Within r2SCAN+rVV10, tetragonal AgHg₂AlS₄ (space group I4̄2m) is found to have a volume of 23 Å^3/atom. tetragonal ordered Hf₀.₇₅Zr₀.₂₅O₂ (space group I4̄2m) was studied in r2SCAN, where its ρ_calc equals 9.37 g cm⁻³, its energy relative to the most stable decomposition products equals 43 meV atom⁻¹ and its E_coh equals 7.70 eV per atom. MgAl2O4 spinel (space group Fd-3m) was studied in r2SCAN (remark: with most of the surface rearranged), where its elongation of the equilibrium crystal habit equals 1, its Wulff shape flatness equals 1, its Wulff-averaged surface energy equals 1.708 J/m^2, its E_form (5 nm NP) equals -3.123 eV per atom and its sphericity of the equilibrium crystal shape equals 0.92. Measurements on it find a mean surface energy of 1.8 J/m² (spinel, surface enthalpy, average over faces, derived indirectly, oxide melt solution calorimetry). The (110) facet of tetragonal Sr₂CaTi₃O₉ (space group P4/mmm) was studied in r2SCAN (remark: may be polar), where its surface energy γ equals 3.7 J/m^2. Within PBEsol, orthorhombic Y₂SbS (space group Pnma) (face: (1 0 1)) is found to have a (101) surface energy (lowest-energy termination) of 0.92 J/m^2. Pt8Ag (space group P-31m) was studied in r2SCAN, where its E_f equals 0.0 eV per atom. Within r2SCAN, orthorhombic Gd₂Al₃ (space group Fdd2) is found to have a volume of 23 Å^3/atom. monoclinic In₃AsP₂ (space group Cc) was studied in G0W0 with spin-orbit coupling, where its calculated band gap E_g equals 1.0 eV. Within r2SCAN, tetragonal Rb₂SeCl₄ (space group P4/mmm) is found to have a volume of 33 Å^3/atom. cubic BaSrMgWO₆ (space group F4̄3m) was studied in r2SCAN, where its ρ_calc equals 6.82 g cm⁻³, its energy relative to the most stable decomposition products equals 11 meV atom⁻¹ and its E_coh equals 6.06 eV per atom. Within r2SCAN+rVV10, monoclinic RbAgHfTe₃ (space group P2₁/m) is found to have a compression modulus of 28 GPa. Within r2SCAN+rVV10, the (100) facet of cubic SrCuGa (space group P2₁3) is found to have a work function of 3.1 eV.